HSE06 run on cubic indium sesquioxide, Co at the In position (Co(In)), charge +1, spin 1/2, on the In site with 6 O at a mean 2.18 Å, about S6 symmetry, nucleus: In with 6 O at 2.17 to 2.21 Å, 5.07 Å from the atom with the most spin, mean of 6 alike (remark: the isotropic part lacks core polarization) finished: A(¹¹⁵In) principal value (smallest in magnitude) = 2.27 MHz, principal ¹¹⁵In hyperfine coupling constant of intermediate magnitude = 2.42 MHz, A(¹¹⁵In) principal value (largest in magnitude) = 2.75 MHz